Computed values

Calculations on Be2TaB2 [I4/mmm] (compare: mixture) with RPBE against the same mixture yield an energy in RPBE above the mixture of its competing phases of 40 meV per atom.

Calculations on Ga3Ca [Pm-3m] (compare: mixture) with RPBE against the same mixture yield an energy in RPBE above the mixture of its competing phases of 114 meV per atom.

With RPBE against the same mixture, we obtain for Rh2LaCaP2 [Imm2] (compare: mixture) an energy in RPBE above the mixture of its competing phases of 29 meV per atom.

With RPBE against the same mixture, we obtain for Ni2ZnNaO4 [C2/m] (compare: mixture) an energy in RPBE above the mixture of its competing phases of 61 meV per atom.

With RPBE against the same mixture, we obtain for Fe2B3 [P6_3/mmc] (compare: mixture) an energy in RPBE above the mixture of its competing phases of 71 meV per atom.

Calculations on V3CAs [Cmcm] (compare: mixture) with RPBE against the same mixture yield an energy in RPBE above the mixture of its competing phases of -12 meV per atom.

With RPBE against the same mixture, we obtain for Ni3Hf3Sb4 [I-43d] (compare: mixture) an energy in RPBE above the mixture of its competing phases of 27 meV per atom.

Calculations on MgGa3Ge [P4/nmm] (compare: mixture) with RPBE against the same mixture yield an energy in RPBE above the mixture of its competing phases of 68 meV per atom.